Computed values

compound & symmetry & method & remark & result & measured \\
\hline
La4O9Zn3 & Pnma, #62 & r2SCAN meta-GGA & - & electrons per atom (filled shells, O 2p) 5.0; band centre from the valence band top (filled shells, O 2p) -3.44 eV & - \\
SnO & Pca21 & r2SCAN+rVV10 & - & bulk over shear modulus 1.13; longitudinal sound speed 2.70 km/s; transverse sound speed 1.72 km/s; mean sound speed 1.89 km/s; Debye temperature 211 K; minimum lattice thermal conductivity 0.48 W/(m K) & SnO (amorphous): Debye temperature 181 K (from Mössbauer recoil-free fraction, Mössbauer spectroscopy) \\
Mg14NiSn & P-6m2, #187 & r2SCAN meta-GGA & - & states at the Fermi level 0.34 per eV per atom & - \\
BaTeO3 & P21/c & r2SCAN+rVV10 & - & mean Bader charge (Ba) 1.63 e; mean Bader charge (Te) 2.25 e; mean Bader charge (O) -1.29 e & - \\
Ag2CaSe4Sn & Imma, #74 & r2SCAN meta-GGA & - & states at Fermi level with spin-orbit coupling 0.40 per eV per atom & - \\
Nb15Ti & Pm-3m, #221 & r2SCAN meta-GGA & metallic, and in good metals electrons carry most of the heat & bulk over shear modulus 6.97; longitudinal sound speed 4.91 km/s; transverse sound speed 1.70 km/s; mean sound speed 1.94 km/s; Debye temperature 220 K; minimum lattice thermal conductivity 0.67 W/(m K) & - \\
Zr4CuZn & I422 & r2SCAN meta-GGA & - & absorption of a small sphere in water (400 to 700 nm) 17 μm²/μm³; absorption of a small sphere in water (700 to 1350 nm) 3.7 μm²/μm³ & - \\
UIrGe2 & Immm & r2SCAN meta-GGA & metallic, and in good metals electrons carry most of the heat & bulk over shear modulus 2.27; longitudinal sound speed 4.14 km/s; transverse sound speed 2.18 km/s; mean sound speed 2.44 km/s; Debye temperature 271 K; minimum lattice thermal conductivity 0.66 W/(m K) & - \\
MnCoPdGa & F-43m & r2SCAN meta-GGA & - & electrons per atom (filled shells, Mn 3d) 5.6; band centre from the Fermi level (filled shells, Mn 3d) -2.60 eV; electrons per atom (filled shells, Co 3d) 7.9; band centre from the Fermi level (filled shells, Co 3d) -1.89 eV; electrons per atom (filled shells, Pd 4d) 9.3; band centre from the Fermi level (filled shells, Pd 4d) -3.94 eV & - \\
Co2ZnC & R-3m & r2SCAN meta-GGA & - & electrons per atom (filled shells, Co 3d) 7.8; band centre from the Fermi level (filled shells, Co 3d) -1.89 eV; electrons per atom (filled shells, Zn 3d) 10; band centre from the Fermi level (filled shells, Zn 3d) -7.28 eV; electrons per atom (filled shells, C 2p) 3.4; band centre from the Fermi level (filled shells, C 2p) -5.65 eV & - \\
BiLi6Sb & R-3m, #166 & r2SCAN meta-GGA & - & energy above hull 10 meV/atom; cohesive energy 2.46 eV/atom; density 4.26 g/cm³; formation energy with spin-orbit coupling -0.664 eV/atom & - \\
C4H6BCrF5N2 & C2/c, #15 & r2SCAN+rVV10 & - & largest spin moment within a sphere 2.98 μB; mean spin splitting in the top 1 eV of filled states 0.001 eV; mean spin splitting in the bottom 1 eV of empty states 0.039 eV; best other order less best altermagnet 0.0 meV per magnetic atom & - \\